Calculated properties

HSE06@PBE run on ordered In0.4Al0.6P(100) in No. 44, 6.0 Å thick finished: electron affinity = 4.75 eV
rev-vdW-DF2 run on PbSe in No. 63, two-dimensional crystal, layer count 4 finished: cleavage energy = 0.43 J/m2
r²SCAN run on rocksalt AlN(001), 6.1 Å thick finished: surface energy = 1.52 J/m2
LDA run on Hf2ZrSTe5 in No. 8 finished: density of states within about 0.4 eV of the Fermi level = 0.280 states/eV per atom
PBEsol run on GaAl3N4 in Pmn21, (100) surface, 6.3 Å film finished: mean distance to the nearest neighbour = 1.831 Å, distance between the film's outermost nuclei = 4.815 Å, shortest distance between two atoms = 1.790 Å
PBE run on PtNiSi in No. 119 finished: lattice constant a = 3.939 Å, lattice constant c = 5.493 Å, density = 10.98 g/cm³, mean distance to the nearest neighbour = 2.401 Å, shortest distance between two atoms = 2.401 Å
PBE run on CdCuSeSO8 in Cm finished: mean distance from Cd to its 6 nearest neighbours = 2.345 Å, mean distance from Cu to its 6 nearest neighbours = 2.147 Å
r²SCAN+rVV10 run on Ge2BiSb3Te8 in Cm, sheet, 1 layer (remark: doubtful) finished: ionization energy = 4.73 eV
RPBE run on NbPt2(001) in No. 71, 12.7 Å thick finished: work function = 5.08 eV
PBEsol run on ordered PbS0.5Se0.5(11-20) in No. 156, 10.1 Å thick finished: electron affinity = 3.06 eV
PET-OMAD-S (machine-learned potential) run on Ga3PAs2(010) in No. 44, 12.0 Å thick finished: surface energy = 0.66 J/m2
r²SCAN run on MoCrTe4 in P-6m2 finished: density of states within about 0.4 eV of the Fermi level = 0.301 states/eV per atom, spin polarisation near the Fermi level = 50.91 %, largest spin moment on one atom = 2.877 μB